DFT results

TaNbIrPd (Pmmm) by DFT-r2SCAN => imaginary dielectric function ε<sub>2</sub> (interband only) at 0.5 eV 42, imaginary dielectric function ε<sub>2</sub> (interband only) at 0.75 eV 31, imaginary dielectric function ε<sub>2</sub> (interband only) at 1 eV 26, imaginary dielectric function ε<sub>2</sub> (interband only) at 1.25 eV 26, imaginary dielectric function ε<sub>2</sub> (interband only) at 1.5 eV 27, imaginary dielectric function ε<sub>2</sub> (interband only) at 2 eV 36
Sc2IrGe3 (Cm) by DFT-r2SCAN => Sc 3d partial density of states at the Fermi level per eV per Sc atom 0.72, Ir 5d partial density of states at the Fermi level per eV per Ir atom 0.36, Ge 4s partial density of states at the Fermi level per eV per Ge atom 0.046, Ge 4p partial density of states at the Fermi level per eV per Ge atom 0.27
Ca-Zr-Ni compound CaZrNi<sub>2</sub> (P4/mmm, No. 123) by DFT-r2SCAN => colour parameter L* 78, a* value -1, b* (CIELAB color) 11, CIELAB chroma 11
TlYVCl<sub>6</sub> (thallium yttrium vanadium chloride) (P-31c, No. 163) by r²SCAN+U+rVV10 => magnetic moment per atom 0.00 μ_B/atom